BaHf(PO4)2 (C2/m) by r2SCAN => volume per atom 14.9 A^3/atom
triclinic Bi<sub>17</sub>O<sub>34</sub>W<sub>3</sub> (P1) by r2SCAN+U => volume per atom 16.2 A^3/atom